First-principles data

## MgCu₂GeTe₄ (I4̄2m), at 8 GPa
HISS results
calculated band gap: 1.39 eV

## Zr₂ZnIn (P4/mmm)
HSE results
calculated band gap: 0.00 eV

## BaCaCdO₃ (Cmcm)
HSE results
calculated band gap: 3.44 eV

## TaBiO₅ (P4/n)
DD-r2SCANH+SOC results
calculated band gap: 2.23 eV

## CaCuBiTe₃ (P2₁/m)
SCAN0 results
calculated band gap: 2.21 eV

## KAg3HfSe4 (P-43m)
HSE results
calculated band gap: 2.11 eV

## Sn2GeSiO6 (R3)
r2SCAN+rVV10 results
calculated band gap: 2.03 eV

## In₂AlP₃ (P3̄m1)
LDA results
calculated band gap: 0.00 eV

## YRhPt (Imma), using the LaRhPt cell parameters
HSE results
calculated band gap: 0.00 eV

## Cu₂CdTiS₄ (I4̄2m)
PBEsol+DMFT results
calculated band gap: 0.66 eV

## In2SbP (P-4m2)
HSE results
calculated band gap: 0.38 eV

## AgZn2 (P-3m1)
HSE results
calculated band gap: 0.00 eV

## Ga₂AlNAs₂ (Cm)
HSE results
remark: doubtful
calculated band gap: 0.26 eV

## Hf3Ru2Ni (P4/mmm)
optB88-vdW results
calculated band gap: 0.00 eV

## Cs2BaCd2O4 (C2/m)
GGA-PBEsol results
calculated band gap: 1.55 eV

## Hf₅ZrGa₃N₃ (Cm)
GAM results
calculated band gap: 0.00 eV

## W₂ReS₅Te (Cm)
LDA results
calculated band gap: 0.00 eV

## Ag₂HgGeS₂TeSe (P1)
BLYP results
calculated band gap: 0.00 eV

## γ-P₃N₅ (Imm2)
DD-r2SCANH results
calculated band gap: 4.79 eV
experimental value: P3N5 (amorphous): optical gap = 5.1 eV (film, approximate value)

## Mg₄ZnCdS₆ (C2/m)
HSE results
calculated band gap: 2.65 eV

## HfVF₆ (Fm3̄m)
GW (G0W0@HSE06) results
calculated band gap: 5.32 eV

## RbKHgO₂ (I4mm)
HSE results
calculated band gap: 3.41 eV

## Sc₂Si (I4/mcm)
GGA-PBEsol results
calculated band gap: 0.00 eV

## Pt₂Ge (P6₃/mmc)
HSE results
calculated band gap: 0.00 eV

## Ta₃Sn (P4/mmm)
HSE results
calculated band gap: 0.00 eV
experimental value: Ta3Sn (A15, Pm-3n): band gap = 0 eV (a metal, no gap)

## Sn₂GePb₅ (R3m)
LDA results
calculated band gap: 0.00 eV

## GeSi5C6 (Pmm2), on the lattice of SnSi5C6
HSE results
calculated band gap: 2.20 eV

## Rb₄SeTe (R3̄m), under biaxial strain of -3.6% in the (112̄0) plane, other dimensions fixed
evGW0@r2SCAN results
calculated band gap: 3.72 eV

## Sc3GaO6 (P-3m1)
revM11 results
calculated band gap: 9.66 eV

## CrNi₃Zn₂ (P4/mmm)
LDA results
calculated band gap: 0.00 eV

## Ag₂Pb₂Se₃ (C2/m)
DD-PBE0 results
calculated band gap: 0.63 eV

## In2SnS (I-42d)
BEEF-vdW results
calculated band gap: 0.00 eV